Compound; Space group; Case; Method; Remark; Result
Bi2In2Sb2Te9; #12; -; rev-vdW-DF2; -; near-Fermi-level density of states (DOS, window half-width ≈ 0.4 eV) 0.259 states/eV per atom
Sn2Ge11Si; #160; -; PBEsol; doubtful; near-Fermi-level density of states (DOS, window half-width ≈ 0.4 eV) 0.147 states/eV per atom
CrAu5; C2/m; -; r2SCAN; -; "near-Fermi-level density of states (DOS, window half-width ≈ 0.4 eV) 0.350 states/eV per atom; highest spin magnetic moment among all atomic sites 3.933 Bohr magnetons"
Pb3Cd3S2Te4; #99; -; vdW-DF2; -; near-Fermi-level density of states (DOS, window half-width ≈ 0.4 eV) 0.273 states/eV per atom
Ta3WAs4; P-1; -; TPSS; -; near-Fermi-level density of states (DOS, window half-width ≈ 0.4 eV) 0.410 states/eV per atom
silicon ditelluride; #205; uniaxial [111] strain of +1.6%; HISS; -; near-Fermi-level density of states (DOS, window half-width ≈ 0.4 eV) 0.443 states/eV per atom
CrAl; #221; -; PBEsol; -; "near-Fermi-level density of states (DOS, window half-width ≈ 0.4 eV) 1.203 states/eV per atom; shear modulus (VRH average) 56.11 GPa; isotropic Young's modulus in the Voigt–Reuss–Hill (VRH) scheme 146.1 GPa; highest spin magnetic moment among all atomic sites 2.737 Bohr magnetons; VRH Poisson's ratio 0.301"
C4N5S3; #2; -; MS-PBEl; -; near-Fermi-level density of states (DOS, window half-width ≈ 0.4 eV) 0.184 states/eV per atom
MgGeSe3; #62; -; SG4; -; near-Fermi-level density of states (DOS, window half-width ≈ 0.4 eV) 0.338 states/eV per atom
Pd9AgBi2; #123; 8 GPa; r2SCAN; -; near-Fermi-level density of states (DOS, window half-width ≈ 0.4 eV) 0.571 states/eV per atom
LaRuN2; #152; -; PBEsol; -; near-Fermi-level density of states (DOS, window half-width ≈ 0.4 eV) 0.611 states/eV per atom
RuCoNi2Si8; #166; 6 GPa; BEEF-vdW; -; near-Fermi-level density of states (DOS, window half-width ≈ 0.4 eV) 0.269 states/eV per atom
Nb15Co; Cmmm; -; r2SCAN; -; near-Fermi-level density of states (DOS, window half-width ≈ 0.4 eV) 1.159 states/eV per atom
copper(II) sulfide; #15; -; PBEsol; -; "near-Fermi-level density of states (DOS, window half-width ≈ 0.4 eV) 0.378 states/eV per atom; shear modulus (VRH average) 21.74 GPa; isotropic Young's modulus in the Voigt–Reuss–Hill (VRH) scheme 57.70 GPa; VRH Poisson's ratio 0.327; isotropic aggregate VP 4.056 km s⁻¹; isotropic aggregate VS 2.056 km s⁻¹"
Ti4NbMo3Fe4; #10; 8 GPa; r2SCAN-L; -; near-Fermi-level density of states (DOS, window half-width ≈ 0.4 eV) 1.022 states/eV per atom
SrMg2Ir4Si4; #121; 7.5 GPa; PBEsol; -; near-Fermi-level density of states (DOS, window half-width ≈ 0.4 eV) 0.373 states/eV per atom
Ga7P3AsSb3; Imm2; on the lattice of In7P3AsSb3; r2SCAN; doubtful: the cells may differ in a second way, such as a distortion that only some of them made, so their differences needn't come from the stated change; near-Fermi-level density of states (DOS, window half-width ≈ 0.4 eV) 0.489 states/eV per atom
In3S4; Fd-3m; -; MS2; -; near-Fermi-level density of states (DOS, window half-width ≈ 0.4 eV) 0.327 states/eV per atom
Pt6Mn5Cu; C2/m; -; PBEsol; not the ground state; "near-Fermi-level density of states (DOS, window half-width ≈ 0.4 eV) 0.820 states/eV per atom; spin polarisation near the Fermi level 3.49 %; highest spin magnetic moment among all atomic sites 3.690 Bohr magnetons"
TaNb3Ni8Cu4; Fmm2; at 2.5 GPa; PBEsol; -; near-Fermi-level density of states (DOS, window half-width ≈ 0.4 eV) 0.613 states/eV per atom
Ir4Rh4Zn4MgAl3; #111; -; HSE06; doubtful; near-Fermi-level density of states (DOS, window half-width ≈ 0.4 eV) 0.245 states/eV per atom
VMo3S7Te; P3m1; -; BEEF-vdW; -; "near-Fermi-level density of states (DOS, window half-width ≈ 0.4 eV) 0.228 states/eV per atom; spin polarisation near the Fermi level -23.95 %; highest spin magnetic moment among all atomic sites 0.770 Bohr magnetons"
W3VS8; #187; -; r2SCAN+rVV10; -; "near-Fermi-level density of states (DOS, window half-width ≈ 0.4 eV) 0.106 states/eV per atom; spin polarisation near the Fermi level -46.90 %; highest spin magnetic moment among all atomic sites 0.979 Bohr magnetons"
Cr3Mo3Si2; #148; -; r2SCAN; -; near-Fermi-level density of states (DOS, window half-width ≈ 0.4 eV) 0.592 states/eV per atom
Ta6NbWC4N4; Fmm2; +2% uniaxial strain along [010]; HSE12; -; near-Fermi-level density of states (DOS, window half-width ≈ 0.4 eV) 0.311 states/eV per atom
HfTaPt2S8; #10; -; vdW-DF-C09; -; near-Fermi-level density of states (DOS, window half-width ≈ 0.4 eV) 0.377 states/eV per atom
WPdSi; #62; -; AM05; -; near-Fermi-level density of states (DOS, window half-width ≈ 0.4 eV) 0.611 states/eV per atom
Zr3TiSe4; #43; -1.6% (100) biaxial strain; r2SCAN; -; "near-Fermi-level density of states (DOS, window half-width ≈ 0.4 eV) 0.480 states/eV per atom; ΔE vs. the undeformed cell 6.248 meV per atom; mean in-plane stress (negative in compression) -3.317 GPa"
CV2; #60; 10 GPa; HSE06; -; near-Fermi-level density of states (DOS, window half-width ≈ 0.4 eV) 0.327 states/eV per atom
CrPt2Al; #123; -; PBEsol; -; "near-Fermi-level density of states (DOS, window half-width ≈ 0.4 eV) 0.487 states/eV per atom; shear modulus (VRH average) 98.45 GPa; isotropic Young's modulus in the Voigt–Reuss–Hill (VRH) scheme 254.0 GPa; max. Γ phonon freq. (computed cell) 294.5 cm-1; highest spin magnetic moment among all atomic sites 3.213 Bohr magnetons; VRH Poisson's ratio 0.290"
Sc2Pt8P; P4/mmm; at 1.5 GPa; PBEsol; -; near-Fermi-level density of states (DOS, window half-width ≈ 0.4 eV) 0.380 states/eV per atom
4Hb-TaSe2; P63/mmc; -1.2% biaxial strain in the (10-10) plane; rev-vdW-DF2; -; "near-Fermi-level density of states (DOS, window half-width ≈ 0.4 eV) 0.549 states/eV per atom; ΔE vs. the undeformed cell 2.124 meV per atom; mean in-plane stress (negative in compression) -1.313 GPa"